compound & case & method & remark & result \\
\hline
low-density a-InGaZnO$_{4}$ (ρ = 5.53 g/cm³) & O atom (neighbours Zn at 2.05 Å (which has 4 O), In at 2.12 Å (5 O), In at 2.18 Å (3 O), In at 2.22 Å (6 O); 2.9 Å from the defect) at an O vacancy holding one H (charge 0; as H on metal; the missing O was bonded to 3 In and 1 Ga; nearest metals Ga at 1.9 Å, In at 2.3 Å, In at 2.5 Å, In at 2.8 Å and In at 2.9 Å) & r2SCAN meta-GGA & a learned potential made the glass; this form is never the stable one in HSE06 & spin-up minus spin-down s-electron count in the atomic PAW sphere 0.005 electrons; l = 1 projected spin population in the atom's PAW augmentation sphere 0.062 electrons \\
gas-phase dissociative ionization e⁻ + InCl(NEt2) → InCl + NEt2⁺ (rearranged) + 2 e⁻ & - & B2GP-PLYP-D3(BJ)//ωB97X-D3(BJ) & not checked against measurements & E$_{th}$ (thermochemical, 0 K) 5.64 eV \\
amorphous In2O3 & O atom (bonded to 3 In at 2.12 to 2.16 Å), defect-free, quenched sample 3 & HSE06 on r2SCAN geometries & such values missed their lab check; a learned potential made the glass & oxygen-17 quadrupolar coupling C_Q 2.90 MHz \\
a free-standing (111) film of 2 cation layers cut from polar orthorhombic (Pca21) HfO2 & polar axis c, 1×2 cell, with 1 × (O²⁻ added on the positive face and O²⁻ taken off on the negative face) per 90 Å² cell, faces named by its polarization as cut & r2SCAN+rVV10 & not checked against measurements; the film left that phase as it relaxed, and what it became depends on the search & bond length averaged over cation layer 1 counting inward from the face toward which the polarization points 2.071 Å; bond length averaged over cation layer 2 counting inward from the face toward which the polarization points 2.078 Å \\
H-covered Si(001)-2×1 & reaction SnCl4(g) + H* → SnCl3* + HCl(g) (exchange with a surface group; the two bonds swap partners) at a surface Ge atom next to Si, 2.36 nm² cell & transition-state theory on r2SCAN+rVV10 & not checked against measurements; a lower path may exist & log10 of the gas-surface reaction rate in s⁻¹ per free site at a reactant gas pressure of 1 Torr and 400 °C -4.5; log10 of the gas-surface reaction rate in s⁻¹ per free site at a reactant gas pressure of 1 Torr and 600 °C -2.9; log10 of the gas-surface reaction rate in s⁻¹ per free site at a reactant gas pressure of 1 Torr and 800 °C -1.9; log10 of the gas-surface reaction rate in s⁻¹ per free site at a reactant gas pressure of 1 Torr and 1000 °C -1.1; log10 of the surface reaction rate constant in s⁻¹, starting from the adsorbed state, at 400 °C 4.2; log10 of the surface reaction rate constant in s⁻¹, starting from the adsorbed state, at 600 °C 6.3 \\
the reaction SiClF2* → SiClF* + F* on Ni/Si-terminated NiSi(111) & - & rev-vdW-DF2 & not checked against measurements & energy change of the surface reaction, each species adsorbed on its own -0.36 eV \\
anatase TiO2 with 1 Ca for Ti and 2 Ta for Ti in 8 formula units & lowest arrangement found, stress-free, space group P1, the ideal anatase cell's axes a ≤ b, single domain at 0 K and fixed strain & DFT-LDA & the same calculation in r2SCAN+rVV10 missed its lab check; the cell is polar, so this may be a frozen ferroelectric's response & large-signal ε$_{r}$ (E ∥ b, ±1 MV/cm) 67.8; P$_{ind}$ along b (E = 1 MV/cm, stiffer sense) 4.92 μC/cm2; stored energy density at 1 MV/cm along the b axis for the stiffer field polarity 2.31 J/cm³; induced dipole moment per unit volume at 1 MV/cm along the dielectrically softer sense of b 6.90 μC/cm2; energy stored per unit volume in a 1 MV/cm field along the softer of the ±b directions 3.20 J/cm³ \\
aqueous reaction HF + H16OSi10 (SMILES O[Si]12[SiH2][SiH]3[SiH2][SiH]([SiH2][SiH]([SiH2]3)[SiH2]1)[SiH2]2) → H17FOSi10 (SMILES O[Si]1(F)[SiH2][SiH]2[SiH2][SiH]([SiH3])[SiH2][SiH]([SiH2]2)[SiH2]1) & undissociated molecules at 1 mol/L in pure water, no explicit solvent & ωB97M-V/SMD//B3LYP-D4 & checked against only a few measurements; the continuum hydrates HF too weakly & reaction Gibbs energy Δ$_{r}$G at 25 °C -91.9 kJ/mol; electronic reaction energy -122.4 kJ/mol \\
amorphous SiO$_{2}$ with 4.1 OH/nm² & reaction O-H* + O-SiH(NMe2)2* → (O)2SiH(NMe2)* + HNMe2 (later ligand exchange; following O-H* + SiH(NMe2)3 → O-SiH(NMe2)2* + HNMe2; the grafted Si is bonded to one O of the surface), 1.45 nm² cell & HSE06-D3(BJ)//r2SCAN+rVV10 & r2SCAN+rVV10 missed its lab check on barriers; one patch of a glass that a learned potential made & energy barrier 0.61 eV; reverse activation barrier measured from the adsorbed final state 0.72 eV \\
clean molybdenum (110) versus OH-terminated amorphous SiO$_{2}$ (4.1 OH/nm²) & initial uptake of bis(tert-butylimido)bis(dimethylamido)molybdenum after the inhibitor aniline (100 Pa; a full layer wherever it stays), precursor at 10 Pa & transition-state theory on rev-vdW-DF2//r2SCAN+rVV10 (no better than guessing on published processes) & this method missed its lab check on sticking probabilities; first steps on ideal surfaces, not a film's selectivity; one patch of a glass that a learned potential made; the slab has a lower form; this approach missed its lab check on selectivity; uptake on Mo(110) is rough; uptake on SiO2 may be too high & log10 of the Mo(110)/SiO$_{2}$ uptake rate ratio at 150 °C -20.6; log10 of the Mo(110)/SiO$_{2}$ uptake rate ratio at 250 °C -18.7; log10 of the Mo(110)/SiO$_{2}$ uptake rate ratio at 350 °C -17.3 \\
F$_{2}$ on clean Ir(111) & coverage 0.98 per nm², reacted: split into 2 × F (on Ir), 1 F-F bond opened & rev-vdW-DF2 & - & min. d(F–Ir), adsorbate F to surface Ir 1.94 Å \\
aqueous oxidation of the Ge-Si bond of GeH-Si at a corner of a ten-atom cage cut from silicon and capped with H, as on a (111) face, with Si elsewhere (a cluster model of SiGe) by HO2⁻ & 3 further explicit waters, etchant at 1 mol/L, multistep oxidation & B3LYP-D4/C-PCM & this method missed its lab check; ωB97M-V's barriers for Ge and SiGe are far above those from measured etch rates & G(top) − G(bottom) at 25 °C for the two points that set the ωB97M-V barrier 45.2 kJ/mol \\
bare TiN(100) & C atom (bonded to H, 2 C and Ru, and to Ti of the surface) of intact adsorbed (benzene)(1,3-cyclohexadiene)ruthenium, coverage 0.86 per nm² & r2SCAN ΔSCF on r2SCAN+rVV10 geometries & not checked against measurements; partly dissociated, with a bond stretched by over 18% & core-level C 1s binding-energy shift (relative to C bonded to H, 2 C and Ru in gaseous Ru(C6H6)(chd), 1.42, 1.43 and 2.13 Å from its heavy neighbours, after adding the adsorbate-free surface's work function) -1.97 eV; initial-state part of the C 1s shift (relative to C bonded to H, 2 C and Ru in gaseous Ru(C6H6)(chd), 1.42, 1.43 and 2.13 Å from its heavy neighbours, after adding the adsorbate-free surface's work function) 0.18 eV; final-state (screening) part of the C 1s shift (relative to C bonded to H, 2 C and Ru in gaseous Ru(C6H6)(chd), 1.42, 1.43 and 2.13 Å from its heavy neighbours, after adding the adsorbate-free surface's work function) -2.15 eV \\
clean C54 TiSi$_{2}$(001) surface & surface Ti atom (bonded to 8 Si, and to Cl and Ti of the adsorbate; level with the adsorbate-free surface's top heavy atom; one of 2 alike) beside reacted TiCl4 (split into Cl3Ti (on Si and Ti) and Cl (on Ti)), coverage 0.64 per nm² & r2SCAN+rVV10 & the thin slab distorts; the surface is metastable, as it has a lower form; other products may be lower & d$_{min}$(Ti–Si) 2.58 Å; longest Ti-Si bond distance 2.93 Å; substrate–adsorbate bond distance d(Ti–Cl) 2.47 Å; surface–adsorbate Ti–Ti bond distance 3.09 Å \\
otherwise H-covered 4H-SiC(0001) & reaction CH3Cl(g) → CH3* + Cl* (dissociative adsorption) at two neighbouring top atoms (bare Si and bare Si), 0.98 nm² cell & r2SCAN+rVV10 & - & TS distance between the C and Si atoms that become bonded 3.88 Å; TS distance between the Cl and Si atoms that become bonded 2.33 Å; transition-state interatomic distance of the C–Cl bond broken in the reaction 1.95 Å; lower bound on the imaginary vibrational wavenumber of the transition state 464 cm-1 \\
alpha-alumina & O-site F adjacent to an Al vacancy, charge -1, spin 1/2, about C1 symmetry, nucleus: O with 3 Al at 1.76 to 1.84 Å, 3.13 Å from the atom with the most spin & DD-PBE0 on HSE06 geometries & - & isotropic hyperfine parameter a for ¹⁷O -3.67 MHz; uniaxial hyperfine constant b of the oxygen-17 nucleus (A∥ = a + 2b) -2.63 MHz; C$_{Q}$(¹⁷O) 2.55 MHz; local spin population from Voronoi analysis 0.013 electrons \\